At the r2SCAN meta-GGA level, monoclinic Cu$_{2}$Ge$_{2}$AsP$_{3}$ (C2, no. 5) shows a mean interband ε2 from 800 to 2500 nm of 15. According to r2SCAN meta-GGA, tetragonal Ba$_{2}$Zn$_{4}$In$_{3}$Ge (P$\bar{4}$m2, no. 115) has a formation energy of -0.37 eV per atom. At the r²SCAN+rVV10 level, orthorhombic Ga$_{4}$BiAs$_{3}$ (Amm2, no. 38) shows an elastic constant (C44) of 49.6 GPa, an elastic constant (C55) of 48.2 GPa and an elastic constant (C66) of 27.2 GPa. According to r2SCAN meta-GGA, trigonal Ba$_{3}$BiSb$_{2}$O$_{9}$ (P$\bar{3}$m1, no. 164) has an electrons per atom (filled shells, Ba 5p) of 5.9, a band centre from the Fermi level (filled shells, Ba 5p) of -13.88 eV, an electrons per atom (filled shells, Bi 6s) of 1.7, a band centre from the Fermi level (filled shells, Bi 6s) of -9.84 eV, an electrons per atom (filled shells, Bi 6p) of 1.2 and a band centre from the Fermi level (filled shells, Bi 6p) of -6.56 eV. At the r²SCAN+U level, tetragonal NiPtO$_{4}$ (I4$_{1}$md, no. 109) shows a field gradient Vzz (Ni) of 1.28 ×10²¹ V/m², a field gradient's asymmetry (Ni) of 0.97, a quadrupole coupling size (Ni) of 5.03 MHz and a highest NQR line (Ni) of 2.88 MHz. According to r2SCAN meta-GGA, monoclinic SrPd$_{9}$Ga$_{3}$ (C2/m, no. 12) has a colour CIELAB (L*) of 80, a colour CIELAB (a*) of 1, a colour CIELAB (b*) of 1 and a colour CIELAB (C*) of 2. At the r²SCAN+rVV10 level, tetragonal BaYS$_{2}$F (P4/mmm, no. 123) shows a shear modulus of 39.3 GPa, a Young's modulus of 99.1 GPa, a Poisson ratio of 0.26, a density of 4.18 g/cm³, a hydrostatic bulk modulus of 69.2 GPa and a universal anisotropy index of 1.1. At the r²SCAN+rVV10 level, SnP15 (P-1) shows a states at Fermi level with spin-orbit coupling of 0.12 per eV per atom. According to r2SCAN meta-GGA, VMn2Rh (P4/mmm) has a log moment slope with log volume of 0.75 and a hydrostatic bulk modulus of 147 GPa. At the r2SCAN meta-GGA level, tetragonal Pd$_{6}$CuSn (P4/mmm, no. 123) shows a states at the Fermi level per eV per atom of its element (Pd 4d) of 0.80, a states at the Fermi level per eV per atom of its element (Cu 3d) of 0.33, a states at the Fermi level per eV per atom of its element (Sn 5s) of 0.20 and a states at the Fermi level per eV per atom of its element (Sn 5p) of 0.24. According to r2SCAN meta-GGA, LiCu2AsSe4 (I-42m) has a volume of 22.2 Å³ per atom. At the r²SCAN+U shifted to the HSE06 gap level, monoclinic AgCoTeO$_{6}$ (Cc, no. 9) shows a refractive index at 589 nm (at 45° from a) of 4.06, a refractive index at 589 nm (at 42° from c) of 3.49 and a refractive index at 589 nm (along b) of 3.08. According to r2SCAN meta-GGA, TiP-type zirconium monoarsenide has a reflectance (450 nm) of 38 %, a reflectance (550 nm) of 45 %, a reflectance (633 nm) of 53 % and a reflectance (650 nm) of 54 %. According to r²SCAN+rVV10, KTlWSe4 (P21/m) has an energy above hull of 43 meV/atom, a cohesive energy of 3.89 eV/atom, a density of 5.69 g/cm³ and a formation energy with spin-orbit coupling of -0.654 eV/atom. At the r2SCAN meta-GGA level, orthorhombic KSrF$_{3}$ (Pnma, no. 62) shows a distance to the next valence band of 0.00 eV. According to r2SCAN meta-GGA, tetragonal ZrAg$_{4}$Zn$_{5}$ (P4/mmm, no. 123) has a mean Bader basin volume (Zr) of 16.6 Å³, a mean Bader basin volume (Ag) of 18.0 Å³ and a mean Bader basin volume (Zn) of 14.5 Å³. At the r²SCAN+U level, tetragonal K$_{2}$CaNpF$_{8}$ (I$\bar{4}$m2, no. 119) shows an other spins edge below the valence band top of 1.85 eV and an other spins edge above the conduction band bottom of 1.01 eV. At the HSE06 hybrid DFT level, orthorhombic CaGa$_{2}$Se$_{4}$ (calcium selenogallate) (Cccm, no. 66) shows a computed least direct gap of 2.86 eV and a computed band gap with spin-orbit coupling of 2.65 eV. According to r²SCAN+U+rVV10, monoclinic Cs$_{2}$Cu$_{2}$MnCl$_{6}$ (C2/m, no. 12) has an electron mass (at 4° from a) of 0.35 m_e, an electron mass (along b) of 0.36 m_e and an electron mass (at 4° from the normal to the ab plane) of 0.45 m_e. At the r2SCAN meta-GGA level, monoclinic BiMgO$_{3}$ (P2$_{1}$/c, no. 14) shows a mean Bader basin volume (Bi) of 15.1 Å³, a mean Bader basin volume (Mg) of 5.2 Å³ and a mean Bader basin volume (O) of 14.5 Å³. According to r2SCAN meta-GGA, Cs2RbLaF6 (P21/c) has an electron density of states mass of 0.51 m_e, an effective density of conduction states at 300 K of 9e+18 per cm³, a distance to the next conduction band of 0.60 eV, a hole mass of 6.5 m_e, a hole density of states mass of 19 m_e and an effective density of valence states at 300 K of 2e+21 per cm³. At the r²SCAN+rVV10 level, tetragonal Mg$_{10}$PtBi$_{4}$ (I4/m, no. 87) shows an elastic constant (C11) of 73.8 GPa, an elastic constant (C12) of 25.5 GPa, an elastic constant (C13) of 28.7 GPa, an elastic constant (C33) of 69.9 GPa, an elastic constant (C44) of 28.3 GPa and an elastic constant (C66) of 27.3 GPa. At the r2SCAN meta-GGA level, rhombohedral Au$_{2}$GeSb (R$\bar{3}$m, no. 166) shows a resistivity times mean free path along worst axis of 9.16 ×10⁻¹⁶ Ω m². At the r²SCAN+U level, Ba3PaV2O9 (Cm) shows a formation energy of -3.22 eV per atom.